Calculations on the (100) facet of CsTl2F3 (P21/m) with r²SCAN+rVV10 yield an ionization energy of 5.59 eV.
With r²SCAN, we obtain for RbLaO2 (R-3m) an energy of formation of -2.83 eV/atom.